Calculated properties

1. cubic diamond (carbon), Al–B defect pair (Al_C–B_C), charge +1, spin 1/2, about Cs symmetry, nucleus: C with 3 C at 1.50 to 1.52 Å and 1 Al at 1.80 Å, 2.88 Å from the atom with the most spin, mean of 2 alike: hybrid DFT (HSE06) (remark: probably depends on the cell's size) A_iso(¹³C) 6.35 MHz, b(¹³C) (where A∥ = a + 2b) 6.91 MHz, local spin population from Voronoi analysis 0.052 electrons, s contribution to the site's PAW-sphere spin magnetisation 0.002 electrons, PAW-sphere p spin population of the atom 0.035 electrons